DFT results

SnPt2Se6 (P-3m1), at 8 GPa
functional: r2SCAN+D3(BJ)
wavenumber of the lowest-lying optical phonon at the Brillouin zone centre (negative if imaginary): 44.71 cm⁻¹

MgYAlSn2 (P3m1), on the lattice of MgYAlGe2
functional: HSE03
wavenumber of the lowest-lying optical phonon at the Brillouin zone centre (negative if imaginary): 103.5 cm⁻¹

ScHg2AgSe3S (Cm, No. 8)
functional: PBEsol
wavenumber of the lowest-lying optical phonon at the Brillouin zone centre (negative if imaginary): 19.38 cm⁻¹

GaPtFeMn (F-43m, No. 216), fixed MnFeNiGa cell
functional: PBEsol
wavenumber of the lowest-lying optical phonon at the Brillouin zone centre (negative if imaginary): 226.8 cm⁻¹

ordered PtSe1.5Te0.5 (P3m1, No. 156), 0.5 GPa
functional: r2SCAN+D3(BJ)
wavenumber of the lowest-lying optical phonon at the Brillouin zone centre (negative if imaginary): 36.83 cm⁻¹

SnLaMg (P4/nmm, No. 129)
functional: PBEsol
wavenumber of the lowest-lying optical phonon at the Brillouin zone centre (negative if imaginary): 59.91 cm⁻¹
basal-plane ρe-ph at 300 K: 57.54 uOhm cm
ρc (phonon-limited, 300 K): 96.75 uOhm cm
λep: 0.367
average distance an electron travels between collisions at 300 K: 4.162 nm

Ru2WNbTa2 (Cmmm, No. 65)
functional: MACE-MPA-0 (machine-learned potential)
wavenumber of the lowest-lying optical phonon at the Brillouin zone centre (negative if imaginary): 92.48 cm⁻¹

BaAsO3 (Fm-3m, No. 225)
functional: PBEsol
remark: doubtful: two programs disagree under PBEsol
wavenumber of the lowest-lying optical phonon at the Brillouin zone centre (negative if imaginary): -193.5 cm⁻¹